Hf5Si3 (space group P63/mcm, No. 193), antimony substituting for hafnium (15-fold site), substitution level 1/20 by DFT-HSE06 -> density of states within about 0.4 eV of the Fermi level 0.431 states/eV per atom
PdAu3In2 (space group C2/m, No. 12), cadmium substituting for gold (next to 8 Au, 3 In and 1 Pd), substitution level 1/18 by DFT-HSE06 -> density of states within about 0.4 eV of the Fermi level 0.260 states/eV per atom